First-principles data

- bismuth chromite [P-1]: r²SCAN+U net magnetic moment μ 0.00 Bohr magnetons per atom; vs experiment: BiCrO3 (C2/c): saturation moment per atom 0.01 μB (in a saturating field, approximate weak net moment of antiferromagnet, below 120 K)